When RbCmO2 (R-3m, No. 166) is calculated with r2SCAN, the electron eff. mass (ab plane) is 0.44 mₑ and the electron effective mass along the c axis is 0.53 mₑ.
When AuIrS2 (R-3m, No. 166) is calculated with r²SCAN + spin-orbit coupling, the hole-band spin splitting is 0.00 meV, the α (VB spin splitting) is 0.00 eV Å, the spin splitting Δ_CB is 0.00 meV and the conduction band spin splitting parameter α_c is 0.00 eV Å.
We ran r2SCAN on Li2AgZnF6 (P1, No. 1) and found that its MFA critical temperature T_c is 7.2 K, its Θ_CW is -4.9 K, its magnon bandwidth W is 4.7 meV, its maximum magnon velocity is 3.0 km s⁻¹ and its minimum spin-wave velocity is 0.33 km s⁻¹.
We ran r2SCAN on VW5Ir6 (Immm) and found that its Fermi-level density of states is 0.51 per eV per atom.
When PdHfF6 (R-3, No. 148) is calculated with r2SCAN, the elastic modulus c11 is 30.6 GPa, the elastic modulus c12 is -10.2 GPa, the elastic modulus c13 is 15.0 GPa, the elastic modulus c33 is 50.3 GPa, the elastic modulus c44 is 32.6 GPa and the elastic modulus c14 is -16.3 GPa.
We ran r2SCAN on Ti5In2Sb (I4/mmm, No. 139) and found that its number of electrons in occupied 3d states per Ti atom is 3.0, its titanium 3d band centre (filled states only, Fermi level at zero) is -1.18 eV, its number of electrons in occupied 5s states per In atom is 1.1, its indium 5s band centre (filled states only, Fermi level at zero) is -6.19 eV, its number of electrons in occupied 5p states per In atom is 2.5 and its indium 5p band centre (filled states only, Fermi level at zero) is -3.02 eV.
When PtInF6 (C2/m) is calculated with r²SCAN+rVV10, the m_e* (3° from [10−1]) is 1.2 mₑ and the m_e* (3° from [101]) is 6.8 mₑ.
We ran r2SCAN on Zr2FeGe (P2_1/m, No. 11) and found that its ω_p is 1.87 eV, its root mean square (RMS) electron velocity on the Fermi surface is 2.21 ×10⁵ m/s, its figure of merit ρ_0λ is 33.8 ×10⁻¹⁶ Ω m², its minimum plasma frequency is 1.46 eV, its largest principal plasma frequency is 2.28 eV and its resistivity scaling figure of merit ρλ for the best axis is 23.8 ×10⁻¹⁶ Ω m².